DFT results

compound & symmetry & case & theory & remark & γ_surf [J/m²] \\
\hline
ilmenite-type zinc metagermanate & - & (11-20)-oriented surface, film 5.0 angstroms in thickness & r²SCAN+D3(BJ) & - & 1.46 \\
orthorhombic ordered ZnS0.4Se0.4Te0.2 & Imm2 & (100)-oriented surface, film 6.0 angstroms in thickness & PET-OMAD-S (machine-learned potential) & - & 0.42 \\
orthorhombic TiGeO4 & Cmmm & (010)-oriented surface, film 9.6 angstroms in thickness & rigid-ion Morse (force field) & - & 1.77 \\
trigonal ordered In0.5Al0.5Sb0.5As0.5 & P3m1 & (11-20)-oriented surface, film 6.6 angstroms in thickness & vdW-DF-C09 & doubtful: it includes the strain energy of another functional's geometry & 0.66 \\